Compound; Space group; System; Theory; Remark; Result
FeCuO (iron copper oxide); P4/nmm, #129; -; rVV10; not the ground state; "C13 93.00 GPa; C33 92.82 GPa; C44 40.23 GPa; largest atomic spin magnetic moment 3.068 μB; Poisson's ratio (Hill) 0.362"
KTaN2 (potassium tantalum nitride); I-42d, #122; (110)-oriented surface, 8.2 Å thick; r²SCAN+rVV10; -; CBM depth below vacuum 2.5 eV
Mg2Ni3P; P63/mmc; (10-10) surface, 4.2 Å film; DFT (r2SCAN); -; surface energy per unit area 1.7 J m-2
CaLa4Au5 intermetallic; P4/mmm, #123; (110)-oriented surface, 10.4 Å thick; optB88-vdW; -; N(E) within ~0.2 eV of EF 0.870 states/eV per atom
VMoO5 (vanadium molybdenum oxide); Cm, #8; (010)-oriented surface, 7.4 Å thick; DFT (r2SCAN); -; "mean nearest-neighbor separation 1.746 angstrom; vertical distance between the film's topmost and bottommost nuclei 6.918 angstrom; closest atom–atom distance 1.619 angstrom"
LaMoO4F; C2/m, #12; point defect P_O (site 1 of 3), 1/16 substitution; DFT-PBEsol; -; "net spin magnetisation per cell 1 μB; largest atomic spin magnetic moment 0.328 μB"
TiHfCN; P4/mmm; (110) surface, 6.6 Å film; PET-OMat-S (machine-learned potential); -; surface energy per unit area 1.4 J m-2
VNbO4; Pbcn; -; hybrid DFT (HSE06); -; largest atomic spin magnetic moment 1.597 μB
WAl5 intermetallic; P6322, #182; point defect Nb_W, 1/6 substitution; DFT (r2SCAN); -; "lattice parameter a 4.882 angstrom; unit-cell parameter c 8.864 angstrom; average distance from the dopant site to its 12 nearest neighbors 2.799 angstrom; per-atom volume change ΔV/V0 0.900 %"
SrCaZn2Si2 (strontium calcium zinc silicide); P-3m1, #164; neutral point defect Zn_Si, calculated in a cell of 24 atoms; OFR2; -; N(E) within ~0.4 eV of EF 0.326 states/eV per atom
YPdZn intermetallic; P31m, #157; point defect Au_Zn, 1/9 substitution; hybrid DFT (HSE06); -; substitutional energy -0.4 eV
Ti8C4O3; C2/m, #12; point defect Si_C (site 3 of 3), 1/8 substitution; DFT-PBEsol; -; N(E) within ~0.4 eV of EF 0.443 states/eV per atom